DFT results

MoWS4, isolated sheet by Stillinger-Weber (force field) (remark: doubtful: the cell and its end members may not have kept one structure) -> enthalpy of mixing from the two-dimensional end members WS2 and MoS2 of the same structure type 0.068 meV atom⁻¹